Q: What does DFT-r2SCAN give for Si on C's site near the interface of nitrided SiO2 on 4H-SiC(11-20) (6.8 Å into the 4H-SiC from interface 2, at a site bonded to 4 Si) (remark: one site in one model; one charge is only metastable; the same calculation in HSE06 missed its lab check)?
A: The thermodynamic transition level ε(+2/+1) relative to the 4H-SiC valence band maximum is -0.31 eV.